polar Pca2₁ HfO2 containing Ba on 3.12% of cation sites together with compensating O-site vacancies on 1.56% of O sites, (111) film at -3% biaxial strain, one quasi-random Hf31BaO63 cell, uniform polarization reversal with oxygen crossing the cation planes, through Pbcm by DFT (LDA) (remark: not checked against measurements) -> barrier height for polarization switching 120.6 meV per formula unit, relative energy of the reversed state (initial state = 0, dopants not redistributed) -9.6 meV per formula unit, Ps along c (ΔP/2) 61.2 μC/cm²
polar Pca2₁ HfO2 containing Ca on 3.12% of cation sites together with compensating O-site vacancies on 1.56% of O sites, (001) film at +2% biaxial strain, one quasi-random Hf31CaO63 cell, uniform polarization reversal with oxygen crossing the cation planes, through Pbcm by HSE06 on r2SCAN+rVV10 geometries (remark: not checked against measurements) -> barrier height for polarization switching 202.5 meV per formula unit
wurtzite AlN with 16.7% In on the cation sublattice, (0001) film at -1% biaxial strain, one quasi-random Al40In8N48 cell, uniform polarization reversal through the layered hexagonal structure by DFT-r2SCAN (remark: not checked against measurements) -> barrier height for polarization switching 582.8 meV per formula unit, relative energy of the reversed state (initial state = 0, dopants not redistributed) 0.4 meV per formula unit, Ps along c (ΔP/2) 134.6 μC/cm²
polar orthorhombic (Pca21) HfO2 with C on 3.12% of the cation sites, stress-free, one quasi-random Hf31CO64 cell, uniform polarization reversal with oxygen crossing the cation planes, through Pbcm by DFT-r2SCAN (remark: not checked against measurements) -> barrier height for polarization switching 233.5 meV per formula unit, relative energy of the reversed state (initial state = 0, dopants not redistributed) 0.0 meV per formula unit, Ps along c (ΔP/2) 71.2 μC/cm²
wurtzite Al0.75Sc0.25N with Ga on 33.3% of the cation sites, stress-free, one quasi-random Al20Ga16Sc12N48 cell, uniform polarization reversal through the layered hexagonal structure by DFT-r2SCAN (remark: not checked against measurements) -> barrier height for polarization switching 214.1 meV per formula unit, relative energy of the reversed state (initial state = 0, dopants not redistributed) 3.5 meV per formula unit
polar Pca2₁ ZrO2 containing Ca on 3.12% of cation sites together with compensating O-site vacancies on 1.56% of O sites, (001) film at 0% biaxial strain, one quasi-random Zr31CaO63 cell, lowest unconstrained path found for polarization reversal in 32 formula units by r2SCAN+rVV10 (remark: not checked against measurements) -> barrier height for polarization switching 28.0 meV per formula unit
polar orthorhombic ZrO2 (space group 29) with a cation-site Ti fraction of 6.25%, (001) film at 0% biaxial strain, one quasi-random Zr30Ti2O64 cell, uniform polarization reversal with the polar and spacer layers swapping roles by HSE06 on r2SCAN+rVV10 geometries (remark: not checked against measurements) -> barrier height for polarization switching 32.9 meV per formula unit
wurtzite Ga0.75Sc0.25N with 33.3% Al on the cation sublattice, stress-free, one quasi-random Ga20Al16Sc12N48 cell, lowest unconstrained path found for polarization reversal in 48 formula units by DFT-r2SCAN (remark: not checked against measurements) -> barrier height for polarization switching 82.8 meV per formula unit